molybdenum phosphide (MoP) (P-6m2), WC-type phase, under pure shear stress on (0001) along [1-100] by r2SCAN meta-GGA → Cauchy shear stress τ under 1.4% shear deformation 2.45 GPa, Cauchy shear stress τ under 3.5% shear deformation 6.07 GPa, Cauchy shear stress τ under 7% shear deformation 11.8 GPa, Cauchy shear stress τ under 10.5% shear deformation 16.6 GPa, Cauchy shear stress τ under 14% shear deformation 20.2 GPa, Cauchy shear stress τ under 17.5% shear deformation 21.7 GPa
crystalline ZnTe (F-43m) containing 6.25 Cu_Zn impurities per hundred Zn sites (1.1×10²¹ cm⁻³), neutral dopants in a periodic supercell, lattice constants fixed at the undoped r2SCAN+rVV10 values, without SOC by LAK on r²SCAN geometries (remark: not checked against measurements) → undoped-host L-valley offset E_L − E_c 0.256 eV, Δ(E_L − E_c) of the L conduction valley on doping 0.003 eV
copper iodide (CuI) (F-43m), tensile loading in the [110] direction, uniaxial stress state by r2SCAN meta-GGA (remark: past the first instability in r2SCAN) → transverse strain along [001] at 17.5% tensile strain -13.5 %, transverse strain along [001] at 20% tensile strain -15.6 %, transverse strain along [001] at 22.5% tensile strain -17.7 %, transverse strain along [001] at 25% tensile strain -19.6 %
rutile titanium dioxide (P4_2/mnm), Sr-for-Ti substitution by HSE06 hybrid DFT (remark: the host's gap is unsure) → (0/2-) level relative to the valence band maximum 1.04 eV, (0/2-) level's depth below the conduction band minimum 2.37 eV
La-doped cubic SrTiO3 (Pm-3m) with 3.7% of the Sr sites substituted (6.2×10²⁰ cm⁻³), periodically doped with neutral impurities, r2SCAN cell parameters from before doping, excluding SOC by TASK on r²SCAN geometries (remark: not checked against measurements; forms that distort the whole host were lower) → ratio of free-electron concentration to dopant concentration 1
aluminum phosphide (AlP) (F-43m), decohesion between adjacent (110) planes, cleaved between atomic layers 1.94 Å apart, each surface terminated by both Al and P by r2SCAN meta-GGA → broken-bond density 9.4 per nm², longitudinal modulus along the plane normal 170 GPa
cubic zinc selenide, Sn-for-Se substitution, neutral defect with 2 unpaired electrons, concentration 1 × 10²⁰ cm⁻³ by r²SCAN + T-matrix and Boltzmann transport (remark: this method missed its lab check; leaves out scattering by the defect's spin or reorientation; rough, as its electronic state depends on the k-points; rough, as a distortion around the defect is nearly unstable) → average phonon-defect scattering rate at 0.5 THz due to the mass difference only 0.0067 ns⁻¹, average phonon-defect scattering rate at 1 THz due to the mass difference only 0.15 ns⁻¹, average phonon-defect scattering rate at 1.5 THz due to the mass difference only 1.6 ns⁻¹, average phonon-defect scattering rate at 2 THz due to the mass difference only 5.4 ns⁻¹, average phonon-defect scattering rate at 3 THz due to the mass difference only 3.0 ns⁻¹
AlN(10-10) with all outermost Al and N atoms singly capped by F and H respectively, etch step *Al + *NH2 + HBr(g) → *Al-Br + NH3(g) (HBr turning NH2 into NH3; once the site has reacted with 1 HBr), 0.93 nm² surface cell by r²SCAN+rVV10 (remark: includes the relief of any strain from the step before; the reference surface relaxed to a lower form) → E_HOMO − E_vac of the slab (after the step, any gaseous product desorbed) -7.85 eV, position of the slab's lowest empty electronic level after the step and loss of any gaseous product (vacuum level set to zero) -3.68 eV, outward dipole difference per cell, μ_final − μ_initial, between the surfaces after and before the step, with any gaseous product desorbed -0.06 e Å
amorphous indium gallium zinc oxide with an atomic ratio of In:Ga:Zn = 1:3:6, Ga atom (bonded to 4 O at 1.83 to 1.87 Å), quenched, defect-free, sample ID 8 by r²SCAN with semicore states (remark: such values missed their lab check; a learned potential made the glass) → C_Q (e²qQ/h) of ⁷¹Ga 15.2 MHz
Co(iPr-dad)2 adsorbed on Si-terminated CoSi2(111) precovered with 16.1 Si per nm², 1.49 nm² cell, iPr-dad: 1,4-diisopropyl-1,4-diazabutadiene by rev-vdW-DF2 → net Bader charge of the adsorbate -0.17 e, ΔWF on adsorption -1.46 eV, highest adsorbate normal-mode frequency (harmonic approximation) 3106 1/cm
hexagonal gallium nitride, defect pair of an Al-for-Ga substitution and a B-for-Ga substitution, charge +1, spin 1/2, about Cs symmetry, nucleus: N with 1 Al at 1.89 Å and 3 Ga at 1.95 to 1.96 Å, 2.89 Å from the atom with the most spin by r²SCAN on HSE06 geometries (remark: in a test radical the isotropic part was over 25% off the all-electron value) → a_iso(¹⁴N) 5.18 MHz, nitrogen-14 anisotropic hyperfine parameter (A∥ − a)/2 2.70 MHz
oxygen interstitial defect in amorphous In-Ga-Zn oxide of metal composition In:Ga:Zn = 1:1:2, at a site where it rests at charge 0 as a peroxide ion, with O bonded to In at 2.17 Å, Zn at 2.25 Å, In at 2.31 Å, and O bonded to Zn at 1.95 Å, In at 2.12 Å by r2SCAN meta-GGA (remark: a learned potential made the glass; not checked against measurements, and a related check on crystals missed; a single hole may be bound too weakly; one site in one model) → (0/-) level's depth below the conduction band minimum 1.16 eV, (-/2-) level's depth below the conduction band minimum 0.84 eV, (0/-) level relative to the valence band maximum 0.19 eV, (-/2-) level relative to the valence band maximum 0.52 eV
adsorbed Fe monomer at a type-B step (triangular microfacet) on Pd(111) by GGA-PBEsol (remark: the adatom is metastable, as it's lower once it enters or rearranges the surface) → E_step − E_terrace (adatom at the lower step edge) -0.906 eV
amorphous indium gallium zinc oxide with an atomic ratio of In:Ga:Zn = 1:3:2, O atom (bonded to 2 In and 2 Ga; 3.88 Å from the defect) at an O vacancy (charge +2; the missing O was bonded to 2 Ga and 1 Zn; nearest metals Ga at 2.0 Å, Zn at 2.2 Å, Ga at 2.2 Å, Ga at 2.9 Å and Ga at 2.9 Å) by r2SCAN meta-GGA (remark: such values missed their lab check; a learned potential made the glass) → ¹⁷O quadrupole coupling constant (C_Q) -2.67 MHz, quadrupole asymmetry parameter η 0.71
a-GaZnO (Ga:Zn = 5:1), O atom (bonded to 3 Ga at 1.82 to 2.04 Å), quenched, defect-free, sample ID 7 by r²SCAN with semicore states (remark: such values missed their lab check; a learned potential made the glass) → ¹⁷O quadrupole coupling constant (C_Q) 4.95 MHz
a-InGaO (In:Ga = 2:1), Ga atom (bonded to 4 O; 3.65 Å from the defect) at interstitial H (charge +1; as a hydroxyl; nearest metals In at 2.6 Å, Ga at 2.6 Å, In at 2.7 Å, In at 2.8 Å and In at 3.5 Å) by r2SCAN meta-GGA (remark: such values missed their lab check; a learned potential made the glass) → C_Q (e²qQ/h) of ⁷¹Ga -16.9 MHz, quadrupole asymmetry parameter η 0.82
tungsten disilicide (WSi2) (I4/mmm), Pd-for-Si substitution by r2SCAN meta-GGA (remark: not checked against measurements; may not be converged with the cell's size) → Pd impurity formation energy, referenced to bulk Pd and bulk Si 1.93 eV
amorphous HfO2 with 6.7 F atoms/nm², surface Hf atom (bonded to 3 O and 2 F, and to F of the adsorbate; 3.4 Å below the adsorbate-free surface's top heavy atom) beside reacted NF3 (split into NO (with O from the slab, with no bond to the surface) and 3 × F (on Hf)), surface concentration Γ = 0.84 nm⁻² by PBEsol ΔSCF on r²SCAN+rVV10 geometries (remark: its lab check passed, but had no case like this; one small patch, and a learned potential made the glass; the surface is metastable, as it has a lower form; its calibration, in a metal, may not carry over; other products may be lower; less sure for a transition metal in a compound) → Hf 4f7/2 binding energy (referenced to the vacuum level of the adsorbate-free surface, calibrated to one measured line) 22.63 eV
ordered Hf0.5Zr0.5O2 (Pc), defect pair of an Al-for-Hf substitution and a W-for-Hf substitution, polar orthorhombic phase, Hf and Zr in alternate (001) planes, charge -2, spin 3/2, about C1 symmetry, nucleus: W with 6 O at 2.07 to 2.17 Å, part of the defect and with the most spin by PBEsol on HSE06 geometries (remark: transition-metal guests' couplings missed their lab check; the orbital term is left out, and may be large; the isotropic part lacks core polarization) → b(¹⁸³W) (hyperfine tensor with A∥ = a + 2b) 2.69 MHz
P6_3mc InN with a substitutional Sn_In concentration of 8.9×10²⁰ cm⁻³ (2.78% of In sites), periodically doped with neutral impurities, r2SCAN cell parameters from before doping, excluding SOC by LAK on r²SCAN geometries (remark: the same calculation in HSE06 missed its lab check) → c-axis electron conductivity mass of the pristine host under equivalent rigid-band n-type doping 0.391 m_0, optical mass tensor component normal to c for undoped host bands rigidly filled to the same electron density 0.425 m_0
clean bixbyite Y2O3(111), ligand transfer O* + Hacnac → O-H* + acnac* (acnac = 4-iminopent-2-en-2-olate), which hands acnac to a top Y atom (originally bonded to 5 O), 1.94 nm² surface cell by ωB97M-V//r²SCAN+rVV10 (remark: not checked against measurements; the ligand ends on another atom) → barrier height measured from the adsorbed state 0.14 eV, TS energy relative to separated reactants -1.85 eV, reverse activation energy 0.78 eV, overall energy barrier (largest energy rise from any state to any later state) 0.14 eV
β-PbF2(111), reaction PbBr2* → Pb vacancy + PbBr2(g) at a top Pb atom (originally bonded to 7 F), 1.35 nm² cell by ωB97M-V//r²SCAN+rVV10 (remark: not checked against measurements; may include a rearrangement of the surface; the vacancy's form may be peculiar to r2SCAN+rVV10) → desorption energy of the etching product 2.97 eV
reaction Mo(PhEt)2* → Mo(cyclo[C(CHCH3)CHCHCHCHCH])(PhEt)* + H* on Mo(321) precovered with 7.8 H per nm², 1.67 nm² cell, PhEt: ethylbenzene by r²SCAN+rVV10//rev-vdW-DF2 (remark: the same calculation in rev-vdW-DF2 missed its lab check on clean surfaces' barriers; it binds differently on the clean surface) → transition-state energy relative to that on the clean surface, both referenced to the gas phase 1.00 eV
amorphous Al2O3 with 7.2 OH groups/nm², C atom (bonded to 2 H and 2 C) of intact adsorbed (3-aminopropyl)triethoxysilane, surface concentration Γ = 0.45 nm⁻² by r²SCAN ΔSCF on r²SCAN+rVV10 geometries (remark: not checked against measurements; one small patch, and a learned potential made the glass; the surface is metastable, as it has a lower form) → core-level C 1s binding-energy shift (relative to C bonded to 2 H and 2 C in gaseous APTES) 0.08 eV, initial-state part of the C 1s shift (relative to C bonded to 2 H and 2 C in gaseous APTES) 0.87 eV, final-state (screening) part of the C 1s shift (relative to C bonded to 2 H and 2 C in gaseous APTES) -0.79 eV